Simulation summary

Formula	Case	Method	Remark	Binding energy (positive if bound) relative to interstitial H 6.4 Å into the amorphous Al2O3 (Fermi level at the CBM of Si) [eV]
O vacancy with added H near the Al2O3/Si(001) interface	0.2 Å into the amorphous Al2O3 from interface 1, the upper (001) face of Si against Al2O3	DFT-r2SCAN	one site in one model; its depth differs with its charge; not checked against measurements	-0.03